Simulation summary

HgZn₆Se₇ (R3m, No. 160) by PBEsol → average volume per atom 23 Å³ per atom
MgMnO₂ (P2₁/m, No. 11) by r²SCAN → calculated minimum direct band gap 2.421 eV
RuIrCu₂Al₂ (Fmm2, No. 42) by LDA → calculated E_gap 0.0 eV
MgZrIrCo (P-43m) by MACE-MPA-0 (machine-learned potential) → incompressibility 127 GPa